According to DFT (r2SCAN), the point defect Al(Co) in Mg2RuCoSb2 [C2/c, monoclinic] (1 out of 4) (remark: doubtful) has a DOS within ~0.4 eV of E_F of 0.402 states/eV per atom, a total magnetic moment per cell of 3.912 μ_B and a largest on-site spin moment of 1.446 μ_B. At the rVV10 level, Sb substituting for Ti (site 2 of 4) in HfTi4S4Se6 [P3m1] (25% Sb) shows a DOS within ~0.4 eV of E_F of 0.437 states/eV per atom. At the DFT-PBEsol level, Ca4Pd3Zn [Pmm2, orthorhombic] shows a DOS within ~0.4 eV of E_F of 0.464 states/eV per atom. At the HISS level, the neutral point defect Ti(Ir) in TiIrSi [Pnma, orthorhombic] (24-atom host supercell) (remark: doubtful: the average over energy may be far from the value at the Fermi level itself, and can even change the other way) shows a DOS within ~0.4 eV of E_F of 0.360 states/eV per atom. According to HSE12, Au substituting for Cu (site 3 of 4) in Cu8GaAl2 [P-1] (1 in 24) has a DOS within ~0.4 eV of E_F of 0.199 states/eV per atom. According to v2-sregTM, the neutral point defect V(Sc) (8-fold site) in Sc5As3 [P6_3/mcm, hexagonal] (48-atom host supercell) has a DOS within ~0.4 eV of E_F of 0.731 states/eV per atom. According to HISS, HfAs [R3m] has a DOS within ~0.4 eV of E_F of 0.188 states/eV per atom. According to N12, the neutral point defect Te(Se) (site 3 of 7) in ordered PtSe1.4Te0.6 [Cm, monoclinic] (45-atom host supercell) has a DOS within ~0.4 eV of E_F of 0.339 states/eV per atom. According to DFT (r2SCAN), a neutral Cs interstitial in Cs2PdAuO4 [Amm2] (32-atom cell) has a DOS within ~0.4 eV of E_F of 0.517 states/eV per atom. According to r2SCAN+SOC, Ga4N2PSb [Pmm2, orthorhombic] has a DOS within ~0.4 eV of E_F of 0.155 states/eV per atom. According to MN12-L, the point defect Ag(Pt) (site 1 of 2) in RhPt4Cu7 [P-3m1, trigonal] (6.25% Ag doping) has a DOS within ~0.4 eV of E_F of 0.516 states/eV per atom. According to vdW-DF-cx, the point defect Pt(Au) in Sc3NiAu2 [P4/mmm, tetragonal] (1 out of 8) has a DOS within ~0.4 eV of E_F of 0.764 states/eV per atom. At the DFT (r2SCAN) level, Cr2CuC [Pmmn, orthorhombic] (remark: doubtful: the average over energy may be far from the value at the Fermi level itself, and can even change the other way) shows a DOS within ~0.4 eV of E_F of 0.815 states/eV per atom. According to hybrid DFT (HSE06), the neutral point defect V(Y) in CaY2Ag6 [P6/mmm, hexagonal] (27-atom host supercell) has a DOS within ~0.4 eV of E_F of 0.464 states/eV per atom. According to r2SCAN+SOC, L12 TaRh3 has a DOS within ~0.4 eV of E_F of 0.552 states/eV per atom. At the DFT (r2SCAN) level, the point defect Ru(Ir) in SrLaIr2Ga2 [P-3m1, trigonal] (1 out of 8) shows a DOS within ~0.4 eV of E_F of 0.554 states/eV per atom. At the r2SCAN+rVV10 level, V3Al [Pm-3n, cubic] shows a DOS within ~0.4 eV of E_F of 1.215 states/eV per atom, a spin polarization near E_F of -13.30 % and a largest on-site spin moment of 0.446 μ_B. At the r2SCAN+rVV10 level, the point defect Pd(Co) in Mn6IrCo [P-6m2, hexagonal] (1 out of 6) shows a DOS within ~0.4 eV of E_F of 1.018 states/eV per atom. At the DFT (LDA) level, TaWS2Se2 [P3m1] shows a DOS within ~0.4 eV of E_F of 0.366 states/eV per atom. According to hybrid DFT (HSE06), the point defect Co(Ni) in Mo3Ni [Pm-3n, cubic] (1 out of 8) has a DOS within ~0.4 eV of E_F of 0.784 states/eV per atom. According to hybrid DFT (HSE06), the point defect Ag(In) in Pt9ZnIn2 [P4/mmm, tetragonal] (1 out of 4) has a DOS within ~0.4 eV of E_F of 0.624 states/eV per atom. At the DFT (r2SCAN) level, MgSc3Au2 [Pmc2_1, orthorhombic] shows a DOS within ~0.4 eV of E_F of 0.627 states/eV per atom. According to BLYP, the point defect O(N) in TiZrCN [R3m, rhombohedral] (1 out of 7) has a DOS within ~0.4 eV of E_F of 0.317 states/eV per atom. At the hybrid DFT (HSE06) level, the point defect In(Zn) in MgZnSn [Cmc2_1, orthorhombic] (1 out of 8) shows a DOS within ~0.4 eV of E_F of 0.250 states/eV per atom. According to DFT (LDA), the point defect Au(Pt) (next to 3 Al and 5 Ru) in Ru3Pt4NiAl4 [Cm, monoclinic] (1 out of 12) has a DOS within ~0.4 eV of E_F of 0.723 states/eV per atom. According to SG4, Sc5Te2 [Cmcm] has a DOS within ~0.4 eV of E_F of 1.052 states/eV per atom. At the rev-vdW-DF2 level, the point defect Na(Si) in orthorhombic platinum silicide [Pnma, orthorhombic] (1 out of 16) shows a DOS within ~0.4 eV of E_F of 0.231 states/eV per atom. According to DFT (r2SCAN), CaPt2AlGe [P4/nmm, tetragonal] has a DOS within ~0.4 eV of E_F of 0.507 states/eV per atom. At the DFT (r2SCAN) level, ordered Sn0.5Ge0.4375Si0.0625 [P3m1, trigonal] (remark: doubtful) shows a DOS within ~0.4 eV of E_F of 0.126 states/eV per atom. At the optB88-vdW level, the point defect As(Co) in Co2AlSi2 [P-3m1, trigonal] (8.33% As doping) shows a DOS within ~0.4 eV of E_F of 0.294 states/eV per atom. At the DFT-PBEsol level, the point defect Ca(Y) (15-fold site) in Y5Si3 [P6_3/mcm, hexagonal] (10% Ca doping) shows a DOS within ~0.4 eV of E_F of 0.667 states/eV per atom. At the HISS level, Sb substituting for Si (4-fold site) in Mo2CoNiSi2 [R3m] (1 in 8) (remark: doubtful: the k-mesh, or the interpolation on it, may be too coarse) shows a DOS within ~0.4 eV of E_F of 0.561 states/eV per atom.